Crystal  Space group  Theory  Formation energy [eV/atom]
Ta₅W  P4/mmm  r2SCAN meta-GGA  0.0
CaLa₃Cu₂  Pmc2₁  r2SCAN meta-GGA  -0.1
CuCd₂(AsO₄)₂  P1̄  r2SCAN meta-GGA  -1.3
TiOF  Pmmn  r2SCAN+U+rVV10  -3.4
RaNi2S4  P21/m  r2SCAN meta-GGA  -1.0
Ca₃Mg₇Au₄  C2/m  r2SCAN meta-GGA  -0.5
C₁₄H₁₄Cl₂N₂O₄  P1̄  r2SCAN+rVV10  -0.3
CaZn4Ge3  P4/mmm  r2SCAN meta-GGA  -0.2
CaCo₂SbN  Cmcm  r2SCAN meta-GGA  -0.4
BaPdSn₂Ge  I4mm  r2SCAN meta-GGA  -0.6
Li₂V₂O₃(PO₄)₂  P2₁2₁2  r2SCAN meta-GGA  -2.4
Ca₂AuZn₃  Cm  r2SCAN meta-GGA  -0.5